Computed values

Q: What does DFT (PBEsol) give for monoclinic Ti$_{2}$N$_{2}$O (space group C2/m, No. 12)?
A: The computed minimum vertical band gap is 0.601 eV.

Q: What does DFT (r2SCAN) give for Ag4Au2TaNbSe4S4 (space group Pmm2)?
A: The ε(0) is 6.